Rb$_{3}$Li$_{3}$ZnCd$_{2}$S$_{6}$ (No. 22); r2SCAN; electron effective mass: 0.27 m0
VMo$_{2}$ (No. 12), (001) surface, 8.7 Å film; LDA (remark: doubtful: it includes the strain energy of another functional's geometry); E$_{surf}$: 3.27 J/m²
MnAu$_{2}$Ga (No. 225); HSE06; calculated band gap: 0.00 eV
TiRuRhZn, film, in (110) orientation,, about 8 Å thick, with Pd for the outermost Rh; optB86b-vdW (remark: doubtful); average DOS within approximately ±0.2 eV of the Fermi level: 0.590 states/eV per atom